Computed values

r²SCAN predicts that Cu₂NCl (P6̄m2, no. 187) has a magnetization M of 0.3 μ_B/atom.
r2SCAN+SOC predicts that Ga₃U (Pm3̄m, no. 221) has a magnetization M of 0.0 μ_B/atom.